Ag₃Zr [P6₃/mmc]
functional: PBEsol
bulk modulus: 122 GPa

In₄As₂NP [Cm], under uniaxial strain of +3% in the [001] direction
functional: BEEF-vdW
remark: without LO-TO splitting
maximum zone-center phonon frequency (no LO-TO splitting): 405 cm⁻¹

IrCrTa₂ [P4/mmm]
functional: PBEsol+DMFT
maximum long-time d-shell magnetic moment in the paramagnetic phase: 0.091 μ_B
largest instantaneous d-electron local moment: 1.738 μ_B
quasiparticle mass renormalization: 1.030

Ba3Ca [P4/mmm]
functional: WC
volume: 49 Å³ per atom

LiZn2GaS4 [I-42m], at 10 GPa
functional: PBEsol
lowest q = 0 optical phonon frequency ν_opt (minus sign if imaginary): 78.82 cm⁻¹
average high-frequency dielectric constant: 5.724
directionally averaged long-wavelength refractive index: 2.393
optical birefringence (extraordinary minus ordinary): 0.019

PbSrNa₂Br₆ [R3]
functional: PBEsol
ΔE_f: -1.6 eV atom⁻¹

Al₄AsSb₃ [Pmm2]
functional: ωB97X
theoretical smallest direct gap: 5.717 eV

InAl₅P₃Bi₃ [P3m1], in the unit cell of InAl₅P₃Sb₃
functional: optB88-vdW
theoretical E_g: 0.0 eV